Simulation summary

Q: What does r2SCAN+rVV10 give for a (103)-oriented ScTi2N2 surface (Immm)?
A: The vacuum work function is 3.15 eV.

Q: What does r²SCAN give for the (11-20) surface of Li2CdZnP2 (R3m)?
A: The E_surf is 0.63 J/m².

Task: estimate the r2SCAN+rVV10 result for Co4Be3Ge (P4/mmm).
Answer: ρ 7.55 g/cc, signed distance to the hull of all other phases (positive above) -3 meV atom⁻¹, cohesive energy Ec 4.67 eV atom⁻¹ and DOS at the Fermi level 0.32 per eV per atom

Q: What does r2SCAN+rVV10 give for FeCd3Zn4Sn8Sb16 (I-4)?
A: The shear elastic modulus is 22 GPa and the Young's modulus E is 58 GPa.